Computed values

compound, space group, functional, result
tetragonal Ti4Nb3Ga, "P4/mmm, tetragonal", PBE, magnetic moment per atom 0.0 μ_B/atom
monoclinic Ni(OH)3, "C2, monoclinic", r²SCAN+U+rVV10, calculated energy band gap 1.6 eV
cubic CeYNi4, "F-43m, cubic", r2SCAN, magnetic moment per atom 0.1 μ_B/atom
monoclinic KYGeS4, "P2_1, monoclinic", r2SCAN, crystal density 3.05 g/cm³; E_compound − E_competing phases -20 meV/atom; energy of cohesion 4.42 eV/atom
hexagonal K3MnO3I, "P6_3/m, hexagonal", r²SCAN+rVV10, maximum local magnetic moment 2.40 μ_B; magnetic polarization J 0.00 T; energetic preference for ferromagnetism over the lowest-lying alternative ordering -165 meV per magnetic atom
α-YSF, "P4/nmm, tetragonal", G0W0@r²SCAN, "min. Eg^dir (G0W0, r2SCAN start) 2.95 eV; difference between the direct and fundamental band gaps (G0W0 from r2SCAN) 0.00 eV"
rhombohedral CsTaF6, "R-3, rhombohedral", r2SCAN, crystal density 4.90 g/cm³; energy of cohesion 5.28 eV/atom
orthorhombic U4BeSi3, "Pmmn, orthorhombic", r2SCAN, calculated energy band gap 0.0 eV
tetragonal BaNi2Ge2, "I4/mmm, tetragonal", r2SCAN, crystal density 6.54 g/cm³; E_compound − E_competing phases 32 meV/atom; energy of cohesion 4.31 eV/atom; electronic DOS g(EF) 0.52 per eV per atom
ScGa, P4/mmm, BEEF-vdW, formation enthalpy -0.6 eV/atom
tetragonal KAgCl4, "I4/mcm, tetragonal", PBE, crystal density 2.57 g/cm³; E_compound − E_competing phases 22 meV/atom; energy of cohesion 2.41 eV/atom
hexagonal TiCrAlC, "P-6m2, hexagonal", r2SCAN, bulk modulus 146 GPa
orthorhombic Cs2Al5F17, "Immm, orthorhombic", r²SCAN+rVV10, average volume per atom 14 Å^3/atom
tetragonal Eu2TiTaO6, "P4/mmm, tetragonal", r2SCAN, formation enthalpy -3.3 eV/atom
cubic Co2ZrIn, "Fm-3m, cubic", r2SCAN, magnetic moment per atom 0.0 μ_B/atom
K5Sc3Mo2S10, C2/m, r2SCAN, crystal density 3.14 g/cm³; E_compound − E_competing phases 40 meV/atom; energy of cohesion 4.48 eV/atom